## Ag3Sn (P6_3/mmc), (0001) slab, t_film = 9.5 Å
r2SCAN+rVV10 results
remark: doubtful
vacuum work function: 4.4 eV

## Rb3MgH5 (I4/mcm), Au_Mg defect, substituted fraction x = 1/4
PBEsol results
calculated largest energy gap near the Fermi level: 1.140 eV
calculated electronic gap between occupied and empty levels: 0.200 eV

## ScPtGe (Pnma), (001) slab, t_film = 14.8 Å
r2SCAN+SOC results
remark: doubtful
N(E) within ~0.2 eV of E_F: 0.464 states/eV per atom

## MnGe2 (I4/mcm), Zn substituting for Mn, 1 in 8
r2SCAN results
remark: doubtful: the cells may differ in a second way, such as a distortion that only some of them made, so their differences needn't come from the stated change
N(E) within ~0.4 eV of E_F: 0.396 states/eV per atom
spin polarisation of the electronic states near the Fermi level: -18.30 %
maximum site-projected spin moment: 3.380 μ_B

## MoSn2 (I4/mcm), Al_Sn defect, substituted fraction x = 1/16
r2SCAN-L results
remark: doubtful: it includes the strain energy of another functional's geometry
ΔE_sub: 0.2 eV

## Mg5ZnO6 (P-4m2), (110) slab, t_film = 4.0 Å
HLE16 results
IP: 5.8 eV

## Ta4AlGe (I422)
PBEsol results
elastic tensor component C33: 344.3 GPa
elastic tensor component C44: 144.0 GPa
polycrystalline Poisson's ratio ν (Hill average): 0.267
polycrystalline longitudinal elastic wave velocity v_l: 5.073 km s⁻¹
transverse acoustic velocity v_T in polycrystalline form: 2.859 km s⁻¹
elastic Debye temperature θ_D: 371.2 K

## CaAu6Ge2 (P4/mmm), Zn substituting for Au (12-fold site), 1 in 24
r2SCAN results
N(E) within ~0.4 eV of E_F: 0.295 states/eV per atom